{"formula": "NaFe2Cl6", "sg": "C2", "xc": "r²SCAN+U+rVV10", "dNN(Fe–Cl) [Å]": 2.18, "dNN(Na–Cl) [Å]": 2.67}
{"formula": "orthorhombic NdSeCl", "sg": "Pnma", "xc": "r²SCAN+rVV10", "dNN(Nd–Cl) [Å]": 2.89, "dNN(Nd–Se) [Å]": 2.92}
{"formula": "MgRu2Ge", "sg": "Fm-3m", "xc": "r2SCAN", "dNN(Mg–Ru) [Å]": 2.62, "dNN(Ru–Ge) [Å]": 2.62}
{"formula": "monoclinic tantalum pentafluoride (TaF5)", "sg": "C2/m", "xc": "r²SCAN+rVV10", "dNN(Ta–F) [Å]": 1.83}